Computed values

When cubic bismuth copper fluoride BiCuF<sub>6</sub> in Fm-3m is calculated with r²SCAN+U, the average Bader charge of Bi is 2.43 e, the average Bader charge of Cu is 1.75 e and the average Bader charge of F is -0.70 e. We ran r2SCAN on hexagonal hafnium gold gallium nitride Hf<sub>4</sub>AuGaN<sub>2</sub> in P-6m2 and found that its magnitude of e²qQ/h at the N site is 0.235 MHz and its position of the highest-frequency peak in the nitrogen NQR spectrum is 0.176 MHz.